Calculated properties

We ran r2SCAN meta-GGA on zinc-blende Sn0.5Ge0.5 and found that its bulk elastic modulus is 55 GPa.
We ran PW91 on an atomically thin sheet of F1 H6 P1 Si1 (remark: doubtful) and found that its ionization energy is 6.60 eV.
We ran EAM (force field) on Co3Cu4Al [P3m1] and found that its mean atomic volume is 12.0 Å³ per atom.
We ran PBE+D3(BJ) on Sn2NbSe3Te3 [P3m1] and found that its calculated bandgap is 0.00 eV.
When Hf1 N3 Ti1 Zr1 [P3m1] is calculated with PET-OMat-S (machine-learned potential), the bulk elastic modulus is 243 GPa.
When MgCo6Sn6 [P6/mmm] is calculated with PET-OMat-S (machine-learned potential), the bulk elastic modulus is 122 GPa.
We ran DFT-LDA on La1 O3 Sc1 [R-3c] (at 6 GPa) and found that its a-axis lattice constant is 5.650 Å, its c lattice constant is 13.38 Å, its crystal density is 6.242 g/cm3, its average nearest-neighbor distance ⟨dNN⟩ is 2.096 Å, its d_min(La–first shell) is 2.319 Å and its maximum first-shell La–neighbour separation r_max is 2.319 Å. As measured, La1 O3 Sc1 (perovskite, Pnma) at ambient pressure has a density of 5.786 g/cm³ (from unit-cell volume).
We ran MACE-MPA-0 (machine-learned potential) on ordered CdS0.25Se0.25Te0.5 [R3m] and found that its mean atomic volume is 32.5 Å³ per atom.
We ran DFT (PBE) on antifluorite K2Te (remark: doubtful) and found that its mh* (harmonic average over directions) is 2.514 m₀.
We ran DFT (PBEsol) on ordered InAs0.8Sb0.2 [I-4m2] (+1.5% shear strain between [100] and [001]) and found that its calculated bandgap is 0.00 eV.
When Mo2 N5 V3 [R-3m] (on the lattice of Ti3Mo2N5) is calculated with DFT (PBEsol), the density of states within about 0.2 eV of the Fermi energy is 0.796 states/eV per atom, the spin polarisation near the Fermi level is 14.81 % and the largest atomic spin magnetic moment is 0.886 μB.
When Li2TaNbO6 [R-3] (at 5 GPa) is calculated with r2SCAN meta-GGA, the calculated direct gap Eg,dir is 3.439 eV.
When Mg1 Pb2 S2 Se1 [P3m1] (on the lattice of Pb2CdS2Se) is calculated with DFT (PBEsol), the average nearest-neighbor distance ⟨dNN⟩ is 2.839 Å and the average distance from the Mg site to its 6 nearest neighbors is 2.760 Å.
We ran r2SCAN meta-GGA on ordered Sn0.25Si0.25Ge0.5 [Pmm2] (-1% biaxial strain in the (010) plane) (remark: doubtful: the gap is so narrow that the bands may be crossed or inverted) and found that its calculated bandgap is 0.03 eV.
We ran DFT-LDA on CuPt-type In0.5Ga0.5As and found that its bulk elastic modulus is 64 GPa.
When ordered Ba0.5Sr0.5HfO3 [P4/mmm] (-1% uniaxial strain along [010]) is calculated with r2SCAN meta-GGA, the average electron effective mass is 0.48 m₀.
We ran DFT (PBE) on Au1 In1 Sn1 [P3m1] and found that its density of states within about 0.2 eV of the Fermi energy is 0.420 states/eV per atom and its Fermi velocity averaged over the Fermi surface is 10.48 10⁵ m/s.
When Cl4 Cu1 In1 [P2/m] is calculated with r2SCAN+D4, the mean atomic volume is 23.0 Å³ per atom.
We ran PET-OMat-S (machine-learned potential) on VWN2 [Imm2] and found that its enthalpy of formation is -0.82 eV atom⁻¹.
We ran r2SCAN meta-GGA on K3NaCr2O8 [P-3m1] and found that its average electron effective mass is 5.25 m₀.
When ZB GaAs (+1% uniaxial strain along [111]) is calculated with DFT (PBE) (remark: doubtful: the gap is so narrow that the bands may be crossed or inverted), the calculated bandgap is 0.07 eV. Experimentally, unstrained GaAs (zincblende, F-43m) has a band gap of 1.43 eV.
We ran revTPSS on rutile VO2 [P42/mnm] and found that its density of states within about 0.2 eV of the Fermi energy is 0.479 states/eV per atom, its spin polarisation near the Fermi level is 99.82 % and its largest atomic spin magnetic moment is 1.068 μB.
We ran DFT (PBE) on La1 Lu1 O6 Y2 [Pm] and found that its calculated direct gap Eg,dir is 4.167 eV.
We ran AM05 on C4 Mo2 Ta1 W1 [P-6m2] (-1.5% uniaxial strain along [1-100]) and found that its density of states within about 0.2 eV of the Fermi energy is 0.298 states/eV per atom.